First-principles data

We ran r2SCAN on tetragonal PrIr2Zn9 intermetallic (#141) and found that its density is 9.77 g/cm³, its energy above competing phases is 7 meV/atom and its states at Fermi level is 0.40 per eV per atom. When cubic vanadium cobalt antimonide VCoSb (#216) is calculated with r2SCAN, the density is 7.84 g/cm³, the energy above competing phases is 53 meV/atom, the cohesive energy is 4.16 eV/atom and the states at Fermi level is 0.96 per eV per atom. We ran r²SCAN+rVV10 on tetragonal Ta2Nb5 intermetallic (#139) and found that its density is 10.98 g/cm³, its energy above competing phases is 2 meV/atom, its cohesive energy is 7.22 eV/atom and its states at Fermi level is 1.28 per eV per atom. We ran r2SCAN on cubic CdIn2Se2S2 (#216) and found that its density is 5.36 g/cm³, its energy above competing phases is 23 meV/atom and its cohesive energy is 3.15 eV/atom. We ran r2SCAN on orthorhombic barium cobalt silicide BaCoSi2 (#59) and found that its density is 5.18 g/cm³, its energy above competing phases is 44 meV/atom, its cohesive energy is 4.49 eV/atom and its states at Fermi level is 0.59 per eV per atom. When Sc2SeS (R3m) is calculated with r2SCAN, the density is 4.39 g/cm³, the energy above competing phases is 39 meV/atom, the cohesive energy is 5.36 eV/atom and the states at Fermi level is 0.14 per eV per atom. We ran r2SCAN on monoclinic manganese zirconium tungsten nitride MnZr24W7N48 (#8) and found that its density is 7.02 g/cm³ and its cohesive energy is 6.71 eV/atom. When monoclinic Mg2PdGa3 intermetallic (#8) is calculated with r2SCAN, the density is 5.73 g/cm³, the energy above competing phases is 18 meV/atom, the cohesive energy is 3.04 eV/atom and the states at Fermi level is 0.29 per eV per atom. We ran r2SCAN on Sc4Ni3Ir (Im-3m) and found that its density is 7.15 g/cm³, its energy above competing phases is 8 meV/atom, its cohesive energy is 5.29 eV/atom and its states at Fermi level is 0.60 per eV per atom. When rhombohedral mercury indium selenide Hg3In2Se6 (#146) is calculated with r²SCAN+rVV10, the density is 6.83 g/cm³, the energy above competing phases is 22 meV/atom and the cohesive energy is 2.59 eV/atom. Experiment gives As2Te3 (P21/c) a density of 6.1 g/cm³. Experiment gives As2Te3 (C2/m) a cohesive energy of 2.64 eV per atom (heats of formation). When monoclinic As2Te3 (#14) is calculated with r²SCAN+rVV10, the density is 5.73 g/cm³, the energy above competing phases is 23 meV/atom and the cohesive energy is 2.71 eV/atom. We ran r2SCAN on orthorhombic SrCaNi2Zn2 intermetallic (#26) and found that its density is 5.36 g/cm³, its energy above competing phases is 89 meV/atom, its cohesive energy is 2.83 eV/atom and its states at Fermi level is 0.45 per eV per atom. When rhombohedral BiAsTeSe2 (#160) is calculated with vdW-DF3-opt2, the density is 6.88 g/cm³ and the energy above competing phases is 4 meV/atom. When cubic samarium indium carbide Sm3InC (#221) is calculated with r2SCAN, the density is 7.47 g/cm³, the energy above competing phases is -79 meV/atom and the states at Fermi level is 0.20 per eV per atom. When CaNbO3 (Pnma) is calculated with r2SCAN, the density is 4.92 g/cm³, the energy above competing phases is 62 meV/atom, the cohesive energy is 6.47 eV/atom and the states at Fermi level is 0.33 per eV per atom. We ran r²SCAN+rVV10 on tetragonal ErHg2Pb intermetallic (#123) and found that its density is 13.44 g/cm³, its energy above competing phases is -3 meV/atom and its states at Fermi level is 0.38 per eV per atom.